Calculated properties

Calculations on the gas-phase reaction Fe(iPr-fmd)2 → Fe(iPr-fmd) + iPr-fmd (iPr-fmd: N,N'-diisopropylformamidinato) with PBE0-D3(BJ) (remark: not checked against measurements; a ground state's spin is unsure) yield a bond dissociation enthalpy at 298 K of 429.0 kJ/mol and a reaction entropy at 298 K and 1 bar of 202 J/(mol K).